Computed values

## Sr6TaO8 (Fm-3m, #225), Pb incorporated on the Sr sublattice (Pb_Sr), 1 in 12
TASK results
DOS within ~0.4 eV of EF: 0.001 states/eV per atom

## Mg5ZnO6 (R32, #155), H incorporated on the O sublattice (H_O) (site 1 of 3), 1 in 24
hybrid DFT (HSE06) results
calculated largest energy gap near the Fermi level: 4.401 eV
calculated HOMO-LUMO gap: 0.000 eV

## Hf4PtSe6Te4 (P3m1, #156), P incorporated on the Te sublattice (P_Te) (site 4 of 4), 8.33% P
DFT (LDA) results
DOS within ~0.4 eV of EF: 0.216 states/eV per atom

## trirutile Ta2VO6, Ti incorporated on the Ta sublattice (Ti_Ta), 1 in 8
OFR2 results
remark: not the ground state
net magnetic moment of the simulation cell (spin only): 11 μB
maximum local spin moment: 2.208 μB

## La3Cu2BiO8 (P4mm, #99), Fe incorporated on the Cu sublattice (Fe_Cu) (site 1 of 2), 1 in 4
r²SCAN+rVV10 results
remark: doubtful
spin polarization around the Fermi energy: 12.65 %
net magnetic moment of the simulation cell (spin only): 3.046 μB

## PtPd3Ga4 (R3, #146)
DFT (r2SCAN) results
DOS within ~0.4 eV of EF: 0.249 states/eV per atom

## lithium niobate-type ZnGeO3, Te incorporated on the Zn sublattice (Te_Zn), 1 in 8
DFT (r2SCAN) results
remark: doubtful: two programs disagree under PBEsol
substitution energy: 5.99 eV

## shandite (Ni3Pb2S2), Zn incorporated on the Ni sublattice (Zn_Ni), 1 in 12
DFT (PBEsol) results
remark: doubtful
substitution energy: 0.64 eV

## Ca3SnSe4 (P4/mmm, #123), (110) slab, 8.8 Å film
hybrid DFT (HSE06) results
calculated direct gap Eg,dir: 1.380 eV

## Ta7Nb5 (Cmmm, #65), Mo incorporated on the Nb sublattice (Mo_Nb) (site 3 of 3), 1 in 10
SG4 results
DOS within ~0.4 eV of EF: 1.339 states/eV per atom

## SrCa2Ir (Cmcm), neutral Ca-on-Sr antisite, 24-atom cell
DFT (LDA) results
DOS within ~0.4 eV of EF: 0.507 states/eV per atom

## ZrPd5Ag2 (I4/mmm, #139)
PET-MAD-S 1.6 (machine-learned potential) results
remark: without LO-TO splitting
top zone-centre optical mode: 197 cm⁻¹